[HSE06 hybrid DFT] wurtzite GaN (P6₃mc), complex of a Fe-for-Ga substitution and a Sc-for-Ga substitution, charge +1, spin 2, about C1 symmetry, nucleus: Sc with 4 N at 2.04 to 2.13 Å, part of the defect, 3.2 Å from the atom with the most spin (remark: not checked against measurements): quadrupole coupling eQVzz/h of ⁴⁵Sc = -7.86 MHz, field-gradient asymmetry η = 0.60
[DD-PBE0 on HSE06 geometries] monoclinic HfO2 (P21/c), Sc on Hf's site next to interstitial Li, charge +1, spin 1/2, about C1 symmetry, nucleus: Sc with 7 O at 2.04 to 2.27 Å and 1 Li at 2.43 Å, part of the defect, 2.19 Å from the atom with the most spin (remark: not checked against measurements): quadrupole coupling eQVzz/h of ⁴⁵Sc = 8.22 MHz
[HSE06 hybrid DFT] HfZrO₄ (Pc), complex of a Sc-for-Hf substitution and a Ta-for-Hf substitution, polar orthorhombic phase, Hf and Zr in alternate (001) planes, charge -1, spin 1/2, about C1 symmetry, nucleus: Sc with 7 O at 2.07 to 2.39 Å, part of the defect, 3.52 Å from the atom with the most spin (remark: not checked against measurements): quadrupole coupling eQVzz/h of ⁴⁵Sc = -12.6 MHz, field-gradient asymmetry η = 0.79
[DD-PBE0 on HSE06 geometries] 4H-SiC (P63mc), Sc on Si's site next to interstitial F, 4H polytype, charge -1, spin 1/2, on the quasi-cubic site of Si, about C1 symmetry, nucleus: Sc with 1 F at 2.11 Å and 4 C at 2.11 to 2.26 Å, part of the defect, 2.26 Å from the atom with the most spin (remark: not checked against measurements; this charge is never the stable one): quadrupole coupling eQVzz/h of ⁴⁵Sc = 17.3 MHz
[HSE06 hybrid DFT] monoclinic ZrO₂, complex of a F-for-O substitution and a Sc-for-Zr substitution, charge +1, spin 1/2, on the O site with 3 Zr at a mean 2.09 Å, about C1 symmetry, nucleus: Sc with 6 O at 2.08 to 2.22 Å and 1 F at 2.19 Å, part of the defect, 2.16 Å from the atom with the most spin (remark: not checked against measurements): quadrupole coupling eQVzz/h of ⁴⁵Sc = -16.1 MHz, field-gradient asymmetry η = 0.53
[PBEsol on HSE06 geometries] wurtzite AlN (P63mc), Hf on Al's site next to Sc on Al's site, charge -1, spin 1, about Cs symmetry, nucleus: Sc with 4 N at 2.09 to 2.15 Å, part of the defect, 2.79 Å from the atom with the most spin (remark: not checked against measurements): quadrupole coupling eQVzz/h of ⁴⁵Sc = -16.7 MHz